compound & case & method & remark & result \\
\hline
a free-standing (101) film of 6 cation layers cut from polar orthorhombic (Pmn21) HfO2 & indexed on a 3.4 × 5.1 × 3.8 Å cell, with 2 H2O taken up on each face per 26 Å² cell, faces named by its polarization as cut & one-shot HSE06 on r2SCAN+rVV10 orbitals and geometries & not checked against measurements; the film left that phase as it relaxed, and what it became depends on the search; sensitive to the arrangement of H; the k-mesh can miss a band edge & ionization potential E_vac − E_VBM at the positively polarized surface 7.96 eV; IE of the P⁻ face 7.86 eV; electron affinity χ of the positively poled surface 1.69 eV; EA of the negatively polarized surface 1.60 eV; calculated E_gap (counting any surface states) 6.3 eV \\
a free-standing (110) film of 8 cation layers cut from cubic (fluorite, Fm-3m) CeO2 & with 2 HCl taken up on each face per 42 Å² cell & one-shot HSE06 on r2SCAN+rVV10 orbitals and geometries & this method missed its lab check; sensitive to the arrangement of H; the k-mesh can miss a band edge & IP (bulk VBM, higher-vacuum-level side) 8.35 eV; IE from the bulk valence band edge (lower-E_vac face) 8.15 eV \\
vacuum-separated ZrO2 (111) slab containing 6 cation planes and constructed from the non-centrosymmetric orthorhombic structure (space group Pca2_1) & polar axis along c, 1×2 supercell (92 Å²) with 2 OH⁻ adsorbed on the positive surface and 2 H⁺ on the negative surface, 2 Al substituting for Zr and 1 oxygen vacancy, dopants in the outermost cation layer of the positive polar surface & one-shot HSE06 on r2SCAN+rVV10 orbitals and geometries & not checked against measurements; includes a lasting rearrangement of the host; sensitive to the arrangement of H; the k-mesh can miss a band edge & ionization potential E_vac − E_VBM at the positively polarized surface 7.36 eV; IE of the P⁻ face 7.03 eV; electron affinity χ of the positively poled surface 2.00 eV; EA of the negatively polarized surface 1.68 eV; calculated E_gap (counting any surface states) 5.3 eV \\
a free-standing (001) film of 6 cation layers cut from monoclinic (P21/c) HfO2 & 2×1 cell, bare, doped with 1 Ba for Hf and 1 O vacancy per 53 Å² cell, dopants in the outermost cation layer & r2SCAN+rVV10 & not checked against measurements; includes a lasting rearrangement of the host; the k-mesh can miss a band edge & IP (surface near the dopants) 5.55 eV; ionisation potential of the surface furthest from the dopants 7.40 eV; electron affinity of the surface near the dopants 2.02 eV; electron affinity E_ea of the film face away from the dopants 3.86 eV; calculated E_gap (counting any surface states) 3.5 eV \\
freestanding ZrO2 membrane with (101) faces and 6 cation layers, derived from the tetragonal P42/nmc polymorph & bare surfaces, dopants in the second cation plane, 1 La_Zr and 1 F_O per 45 Å² cell, indexing cell 3.6 × 3.6 × 5.2 Å & r2SCAN+rVV10 & not checked against measurements; the k-mesh can miss a band edge & IP (surface near the dopants) 6.80 eV; ionisation potential of the surface furthest from the dopants 6.51 eV; electron affinity of the surface near the dopants 3.19 eV; electron affinity E_ea of the film face away from the dopants 2.90 eV; calculated E_gap (counting any surface states) 3.6 eV \\
m-ZrO2 (111) slab in vacuum (P21/c, 6 cation layers) & clean, 1 Ge-for-Zr substitution per surface cell of 49 Å², dopants in the middle layers & one-shot HSE06 on r2SCAN+rVV10 orbitals and geometries & not checked against measurements; the k-mesh can miss a band edge & ionization potential (IP) at the face with the higher vacuum level 7.85 eV; IE (lower-E_vac face) 7.65 eV; electron affinity (EA) at the higher-vacuum-level face 2.74 eV; EA (lower-vacuum-level face) 2.54 eV; calculated E_gap (counting any surface states) 5.1 eV \\
vacuum-separated Hf0.5Zr0.5O2 (101) slab containing 8 cation planes and constructed from the non-centrosymmetric orthorhombic structure (space group Pca2_1) & polar along c, Hf and Zr alternating plane by plane, strained biaxially to +1.5%, 1 OH⁻ at the positive end and 1 H⁺ at the negative end of the polarization, per 38 Å² cell & r2SCAN+rVV10 & the same calculation in HSE06 missed its lab check; sensitive to the arrangement of H; the k-mesh can miss a band edge & bulk-referenced ionization potential of the positively polarized surface 7.44 eV; ionization energy from the bulk VBM at the negative polar surface 5.91 eV \\